{"compound": "Ta2WFe", "space_group": "P4/mmm", "method": "LDA", "elastic stiffness coefficient c13 [GPa]": 178.9, "elastic stiffness coefficient c33 [GPa]": 439.8, "elastic stiffness coefficient c44 [GPa]": 69.53, "max. Γ phonon freq. (computed cell) [cm⁻¹]": 238.4, "max. atomic spin moment m_s [μ_B]": 0.639, "E_MCA (positive: easy axis, negative: easy plane) [meV/atom]": 0.110}
{"compound": "Co2AgSn", "space_group": "P4/mmm", "method": "LDA", "elastic stiffness coefficient c13 [GPa]": 175.6, "elastic stiffness coefficient c33 [GPa]": 198.6, "elastic stiffness coefficient c44 [GPa]": 116.7, "max. Γ phonon freq. (computed cell) [cm⁻¹]": 253.1, "max. atomic spin moment m_s [μ_B]": 0.566, "E_MCA (positive: easy axis, negative: easy plane) [meV/atom]": -0.109}